DFT results

Q: What does r2SCAN+rVV10 give for As substituting for N (6-fold site) in SrHf3N4 (P63/mmc) (1 in 24)?
A: The electronic DOS in a window of about ±0.4 eV centered on the Fermi energy is 0.221 states/eV per atom.

Task: estimate the HISS result for neutral V(Mg) in MgScIr4Ga2 (P4/mmm, No. 123) (32-atom cell).
Answer: electronic DOS in a window of about ±0.4 eV centered on the Fermi energy 0.208 states/eV per atom

Task: estimate the HSE03 result for the (10-10) SrNiCu2Ga4 surface (R-3m, No. 166) (4.7 Å film).
Answer: calculated E_g 0.00 eV

Task: estimate the r2SCAN+SOC result for the (110) LiTlHgTe2 surface (C2/m, No. 12) (8.6 Å film).
Answer: electron affinity 3.64 eV

Q: What does r2SCAN give for the (10-10) Mg2In7 surface (P-31m, No. 162) (10.3 Å film)?
A: The work function φ is 3.69 eV.

Q: What does HSE06 give for neutral V(O) (site 2 of 4) in Mg6CdZnO8 (C2/m, No. 12) (32-atom cell)?
A: The calculated largest E_g near the Fermi energy is 2.861 eV and the calculated energy separation between the highest filled and lowest empty states is 2.861 eV.

Task: estimate the HSE06 result for Ti4C2SbP (P-6m2, No. 187) (remark: doubtful: it includes the strain energy of another functional's geometry).
Answer: formation energy per atom -0.99 eV/atom

Task: estimate the HSE06 result for neutral Vac(In) (site 2 of 2) in VIn2AlO6 (R3, No. 146) (40-atom cell, from the pure elements).
Answer: E_f 2.93 eV

Task: estimate the LDA result for a (001)-cut slab of Al5Se8 (about 10 Å thick, with S for the outermost Se).
Answer: work function φ 5.76 eV

Q: What does r2SCAN+SOC give for the (100) Ti2In3 surface (P4/m, No. 83) (10.1 Å film)?
A: The work function φ is 4.13 eV.

Task: estimate the HSE12 result for the (010) TiCoAl surface (Cmcm, No. 63) (10.4 Å film) (remark: doubtful: it includes the strain energy of another functional's geometry).
Answer: surface energy γ 1.81 J/m^2

Q: What does MACE-MPA-0 (machine-learned potential) give for Ag2Cu7 (I4/mmm, No. 139)?
A: The stiffness matrix element C44 is 62.39 GPa, the Poisson's ratio (Voigt–Reuss–Hill average) is 0.361, the polycrystalline longitudinal sound velocity is 4.223 km s⁻¹, the polycrystalline shear wave velocity is 1.971 km s⁻¹ and the Debye temperature from elastic constants is 278.1 K.